DFT results

| crystal | system | method | number of gauche bonds in the tails [per cell] | mean number of bonds to the surface [per molecule] | mean bond length from the molecule's Si to the surface's O [Å] |
|---|---|---|---|---|---|
| (101)-oriented α-cristobalite SiO<sub>2</sub> with 4.9 × 10¹⁴ single ≡Si-OH groups per cm² | ordered monolayer of the aminosilane C10H16F9NSi (O-H* + R-SiMe2(NMe2) → O-SiMe2R* + HNMe2, R = 1H,1H,2H,2H-perfluorohexyl), packing density 2.45 molecules/nm², 2 per supercell | rev-vdW-DF2 | 0 | 1 | 1.69 |